compound  symmetry  case  functional  remark  isotropic hyperfine constant a(²⁹Si) [MHz]  ²⁹Si anisotropic hyperfine parameter b (with A∥ = a + 2b) [MHz]
diamond cubic Si  Fd-3m  Al<sub>Si</sub>–Ga<sub>Si</sub> complex, charge -1, spin 1/2, about C3v symmetry, nucleus: Si with 3 Si at 2.34 to 2.36 Å and 1 Ga at 2.37 Å, 2.37 Å from the atom with the most spin, mean of 3 alike  r2SCAN on HSE06 geometries  the isotropic part lacks core polarization  -7.63  -2.91